Calculated properties

Crystal, Space group, Method, Valence band maximum below the vacuum level [eV]
TlSc₂InS₄(0001), #166, r²SCAN+rVV10, 5.07